* ferroelectric orthorhombic hafnium(IV) oxide, (H_i–Ta_Hf) defect complex, charge -1, spin 1/2, about C1 symmetry, nucleus: O with 3 Hf at 2.08 to 2.45 Å, 1 H at 2.09 Å and 1 Ta at 2.20 Å, 2.2 Å from the atom with the most spin: DD-PBE0 on HSE06 geometries (remark: the electron may be partly the host's own) a_iso(¹⁷O) 0.23 MHz, axial component of the ¹⁷O hyperfine tensor, (A∥ − A_iso)/2 -4.32 MHz, ¹⁷O NQCC -1.58 MHz, net unpaired spin inside the atomic Voronoi polyhedron 0.040 electrons
* baddeleyite (zirconium(IV) oxide), Rh_Zr, charge +2, spin 3/2, about C1 symmetry, nucleus: O with 3 Zr at 2.18 to 2.25 Å and 1 O at 2.49 Å, 2.87 Å from the atom with the most spin: HSE06 (remark: a lower, rearranged state exists) a_iso(¹⁷O) -16.2 MHz, axial component of the ¹⁷O hyperfine tensor, (A∥ − A_iso)/2 -40.6 MHz, ¹⁷O NQCC -13.2 MHz, asymmetry parameter of the electric-field-gradient (EFG) tensor 0.03, net unpaired spin inside the atomic Voronoi polyhedron 0.798 electrons, Ns↑ − Ns↓ in the atom's PAW sphere 0.012 electrons
* magnesium monoxide [Fm-3m], (N_O–Li_Mg) defect complex, charge -1, spin 1/2, about C4v symmetry, nucleus: O with 1 Li at 2.04 Å and 5 Mg at 2.04 to 2.08 Å, 4.27 Å from the atom with the most spin: r2SCAN on HSE06 geometries (remark: in a test radical the isotropic part was over 25% off the all-electron value) a_iso(¹⁷O) -0.55 MHz, axial component of the ¹⁷O hyperfine tensor, (A∥ − A_iso)/2 -0.34 MHz
* anatase titanium(IV) oxide [I4_1/amd], Cr_Ti, charge +2, spin 1, about Cs symmetry, nucleus: O with 1 Cr at 1.62 Å and 2 Ti at 2.18 to 2.30 Å, 1.62 Å from the atom with the most spin: PBEsol on HSE06 geometries (remark: a lower, rearranged state exists; the ground state is unsure; not a gapped ground state in this method) a_iso(¹⁷O) 3.12 MHz, axial component of the ¹⁷O hyperfine tensor, (A∥ − A_iso)/2 2.23 MHz, ¹⁷O NQCC 1.35 MHz, net unpaired spin inside the atomic Voronoi polyhedron -0.083 electrons
* wurtzite zinc monoxide [P6_3mc], (S_O–Cu_Zn) defect complex, charge +2, spin 1/2, about C1 symmetry, nucleus: O with 1 S at 1.65 Å and 2 Zn at 2.06 to 2.07 Å, 2.7 Å from the atom with the most spin: DD-PBE0 on HSE06 geometries a_iso(¹⁷O) 0.66 MHz, axial component of the ¹⁷O hyperfine tensor, (A∥ − A_iso)/2 -4.26 MHz, ¹⁷O NQCC -12.0 MHz, net unpaired spin inside the atomic Voronoi polyhedron 0.017 electrons
* sapphire (aluminum(III) oxide), (H_i–Zr_Al) defect complex, charge -1, spin 1/2, about C1 symmetry, nucleus: O with 3 Al at 1.81 to 1.90 Å and 1 Zr at 2.11 Å, 2.11 Å from the atom with the most spin: PBEsol on HSE06 geometries a_iso(¹⁷O) 4.07 MHz, axial component of the ¹⁷O hyperfine tensor, (A∥ − A_iso)/2 -5.58 MHz, ¹⁷O NQCC 2.31 MHz, net unpaired spin inside the atomic Voronoi polyhedron 0.062 electrons
* HfZrO4 [Pc], Si on Hf's site next to interstitial H, polar orthorhombic phase, Hf and Zr in alternate (001) planes, charge 0, spin 1/2, about C1 symmetry, nucleus: O with 1 H at 1.00 Å, 2 Zr at 2.17 to 2.29 Å and 1 Hf at 2.22 Å, 2.81 Å from the atom with the most spin: DD-PBE0 on HSE06 geometries (remark: this charge is never the stable one) a_iso(¹⁷O) -64.0 MHz, axial component of the ¹⁷O hyperfine tensor, (A∥ − A_iso)/2 -15.2 MHz, ¹⁷O NQCC -5.43 MHz, net unpaired spin inside the atomic Voronoi polyhedron 0.085 electrons
* beta-gallium sesquioxide, (Fe_Ga–Al_Ga) defect complex, charge +1, spin 2, on the Ga site with 6 O at a mean 2.00 Å and the Ga site with 6 O at a mean 2.00 Å, about C1 symmetry, nucleus: O with 2 Ga at 1.87 to 1.99 Å, 1 Al at 1.97 Å and 1 Fe at 2.18 Å, 2.18 Å from the atom with the most spin: r2SCAN on HSE06 geometries (remark: the ground state is unsure; in a test radical the isotropic part was over 25% off the all-electron value) a_iso(¹⁷O) -13.7 MHz, axial component of the ¹⁷O hyperfine tensor, (A∥ − A_iso)/2 -4.25 MHz
* HfSiO4 [I41/amd], Al on Si's site next to Al on Si's site, charge -1, spin 1/2, about Cs symmetry, nucleus: O with 1 Al at 1.73 Å and 2 Hf at 2.04 to 2.18 Å, 2.75 Å from the atom with the most spin, mean of 2 alike: r2SCAN on HSE06 geometries (remark: this charge is never the stable one; in a test radical the isotropic part was over 25% off the all-electron value) a_iso(¹⁷O) -8.98 MHz, axial component of the ¹⁷O hyperfine tensor, (A∥ − A_iso)/2 -11.3 MHz
* cubic yttrium sesquioxide, Sn_Y, charge -2, spin 1/2, on the Y site with 6 O at a mean 2.28 Å, about C3 symmetry, nucleus: O with 4 Y at 2.25 to 2.32 Å, 5.57 Å from the atom with the most spin, mean of 3 alike: DD-PBE0 on HSE06 geometries (remark: this charge is never the stable one) a_iso(¹⁷O) -2.21 MHz, axial component of the ¹⁷O hyperfine tensor, (A∥ − A_iso)/2 -0.41 MHz, ¹⁷O NQCC -0.91 MHz, net unpaired spin inside the atomic Voronoi polyhedron 0.003 electrons
* hexagonal La2O3 [P-3m1], Si on La's site next to a vacancy of O, charge 0, spin 1/2, on the O site with 4 La at a mean 2.39 Å, about Cs symmetry, nucleus: O with 4 La at 2.36 to 2.41 Å, 4.66 Å from the atom with the most spin: r2SCAN on HSE06 geometries (remark: this charge is never the stable one; in a test radical the isotropic part was over 25% off the all-electron value) a_iso(¹⁷O) -2.35 MHz, axial component of the ¹⁷O hyperfine tensor, (A∥ − A_iso)/2 -1.91 MHz
* argutite (germanium(IV) oxide), Fe_Ge, charge -1, spin 5/2, about D2h symmetry, nucleus: O with 2 Ge at 1.83 Å and 1 Fe at 1.99 Å, 1.99 Å from the atom with the most spin, mean of 2 alike: PBEsol on HSE06 geometries a_iso(¹⁷O) -18.0 MHz, axial component of the ¹⁷O hyperfine tensor, (A∥ − A_iso)/2 -1.97 MHz, ¹⁷O NQCC 6.60 MHz, net unpaired spin inside the atomic Voronoi polyhedron 0.101 electrons